Simulation summary

According to r2SCAN+rVV10//rev-vdW-DF2, the reaction HCN* → CH* + N* on Ir(111) precovered with 3.9 C per nm² (1.03 nm² cell) (remark: the same calculation in rev-vdW-DF2 missed its lab check on clean surfaces' barriers; the barrier may be too high, as the path starts above the reactants' lowest state; the layer rearranges into a higher form than its reference, and a lower one may exist; the search may have missed a lower arrangement of the layer) has an activation barrier from the adsorbed reactant of 1.50 eV, a reverse activation barrier from the separately adsorbed products of 1.82 eV, an energy of the transition state relative to the gas-phase reactant of 0.31 eV and an energy of the transition state less that on the clean surface, both relative to the gas of 1.11 eV.

At the rev-vdW-DF2 level, the reaction Ru(cyclo[CCHCHCHCH])(Cp)* → Ru(Cp)* + cyclo[CCHCHCHCH]* on Ru(10-15) (remark: this method missed its lab check) shows an activation barrier from the adsorbed reactant of 0.75 eV.

According to optB88-vdW//rev-vdW-DF2, *CH₃OH → *CH₃ + *OH on β-Mo₂N(001) (Mo/N-terminated) (remark: the same calculation in rev-vdW-DF2 missed its lab check) has an activation barrier from the adsorbed reactant of 1.26 eV and an energy of the transition state relative to the gas-phase reactant of 0.23 eV.

According to rev-vdW-DF2, SiF₂I₂* → SiF₂I* + I* on Ni/Si-terminated NiSi(111) (remark: this method missed its lab check) has an activation barrier from the adsorbed reactant of 0.19 eV and an energy of the transition state relative to the gas-phase reactant of -0.38 eV.

At the RPBE//rev-vdW-DF2 level, the reaction CH* → C* + H* on Si-terminated IrSi(011) (axes b < a < c) (remark: the surface itself rearranges) shows an activation barrier from the adsorbed reactant of 1.49 eV.

At the rev-vdW-DF2 level, Ti(NH₃)Br* → Ti(NH₂)Br* + H* on N/Ti-terminated TiN(100) (remark: this method missed its lab check) shows an activation barrier from the adsorbed reactant of 0.39 eV.

According to optB88-vdW//rev-vdW-DF2, the cleavage of one Al–I bond of Al(acac)I2* to yield Al(acac)I* and I* on the Al/Co-terminated (110) surface of CoAl (acac: acetylacetonate) (remark: the same calculation in rev-vdW-DF2 missed its lab check; an adsorbate has partly split; the barrier may be far too high, as the path may not begin at the reactant's lowest pose) has an activation barrier from the adsorbed reactant of 1.03 eV.

According to r2SCAN+rVV10//rev-vdW-DF2, dissociation of adsorbed MoOI into MoO* and I* on Si-terminated Mo₃Si(110) (remark: the same calculation in rev-vdW-DF2 missed its lab check) has an activation barrier from the adsorbed reactant of 0.69 eV.

According to optB88-vdW//rev-vdW-DF2, BHOH(a) → BH(a) + OH(a) on the molybdenum (110) surface (remark: the same calculation in rev-vdW-DF2 missed its lab check) has an activation barrier from the adsorbed reactant of 0.91 eV.

At the r2SCAN+rVV10//rev-vdW-DF2 level, CH₂NH* → CH₂N* + H* on Co/Si-terminated CoSi(100) (remark: the same calculation in rev-vdW-DF2 missed its lab check; the slab's lower magnetic state isn't used) shows an activation barrier from the adsorbed reactant of 1.52 eV and an energy of the transition state relative to the gas-phase reactant of -0.73 eV.

At the r2SCAN+rVV10//rev-vdW-DF2 level, the elementary step CH₃C* → CH₃* + C* on the Al-terminated (110) surface of γ-phase TiAl (remark: the same calculation in rev-vdW-DF2 missed its lab check; the slab's lower magnetic state isn't used) shows an activation barrier from the adsorbed reactant of 1.42 eV.

According to rev-vdW-DF2, TiCl₃* → TiCl₂* + Cl* on the Si/Ti-terminated C54-TiSi₂(131) surface (lattice parameters a < b < c) (remark: this method missed its lab check) has an activation barrier from the adsorbed reactant of 0.72 eV.

According to rev-vdW-DF2, dissociation of adsorbed AlBrCl into AlCl* and Br* on Al-terminated Al₃Ta(110) (remark: this method missed its lab check) has an activation barrier from the adsorbed reactant of 0.60 eV.

At the optB88-vdW//rev-vdW-DF2 level, the reaction cyclo[CH2CH2CH2CHCHCH]* → chd* + H* on Si-terminated tetragonal MoSi2(112) (chd: 1,3-cyclohexadiene) (remark: the same calculation in rev-vdW-DF2 missed its lab check; the barrier may be too low, as DFT didn't follow the whole path) shows an activation barrier from the adsorbed reactant of 0.85 eV.

According to rev-vdW-DF2, the reaction CH3CH(CH3)NCH* → CH3CH(CH3)N* + CH* on Al/Ni-terminated NiAl(110) (remark: this method missed its lab check) has an activation barrier from the adsorbed reactant of 1.04 eV.

At the optB88-vdW//rev-vdW-DF2 level, the reaction Al(N(CH3)3)* → Al* + N(CH3)3* on Al-terminated θ-CuAl2(001) (remark: the same calculation in rev-vdW-DF2 missed its lab check) shows an activation barrier from the adsorbed reactant of 0.41 eV.